Computed values

hafnium zirconate (Pc), titanium-on-hafnium substitution adjacent to an aluminum-on-zirconium substitution, polar orthorhombic phase, Hf and Zr in alternate (001) planes, charge -2, spin 1/2, about C1 symmetry, nucleus: O with 1 Al at 1.91 Å, 1 Hf at 2.06 Å and 1 Zr at 2.18 Å, 2.79 Å from the atom with the most spin | HSE | isotropic ¹⁷O hyperfine coupling a -3.02 MHz | axial ¹⁷O hyperfine coupling b (A∥ = a + 2b) -0.84 MHz | quadrupole coupling eQVzz/h of ¹⁷O -1.82 MHz | field-gradient asymmetry η 0.09 | net spin on the atom (in its Voronoi cell) 0.005 electrons | net p spin on the atom (in its PAW sphere) 0.002 electrons